First-principles data

Q: What does binary-encounter-Bethe (BEB) theory on G0W0 levels//ωB97X-D3(BJ) give for gaseous Ca(OH)2 (name: dihydroxocalcium) (remark: this method missed its lab check)?
A: The peak electron-impact TICS is 7.90 Å².

Q: What does r2SCAN give for phosphorus-doped β-Ga2O3 (C2/m) at a doping level of 6.3×10²⁰ cm⁻³ (1.67% of the gallium sites) (neutral charge state, periodic dopant images, 4 O nearest neighbours, cell held at the pristine r2SCAN lattice, point symmetry m (Cs)) (remark: not checked against measurements)?
A: The change in Fermi level penetration into the conduction band caused by the spin–orbit interaction (undoped host, rigid-band model, matched electron concentration) is 0.000 eV.

Q: What does rev-vdW-DF2 give for an ordered monolayer of the carboxylic acid C19H38O2 (R-COOH → RCOO* + ½ H2, R = octadecyl) on clean Pd(111) single-crystal surface (5.09 molecules/nm², 1 per cell) (remark: this kind of calculation missed its lab check; r2SCAN+rVV10's magnetism here may be an artefact; such tilts were far too large)?
A: The tilt angle of the tails relative to the surface normal is 30 degrees.

Task: estimate the PBEsol (partly with r2SCAN force constants) + T-matrix and Boltzmann transport result for an iridium substitutional on zinc (IrZn) in IGZO (space group R3m, no. 160) (ordered model, q = +3, n_def = 1×10²⁰ cm⁻³, without phonon-carrier scattering) (remark: the same calculation in r2SCAN missed its lab check on dopants that give free carriers; the defect's scattering is probably a little low; the real, disordered material conducts heat much less well).
Answer: lattice thermal conductivity perpendicular to the c axis at room temperature 16.7 W/m-K and lattice contribution to the thermal conductivity in the c direction at room temperature 12.8 W/m-K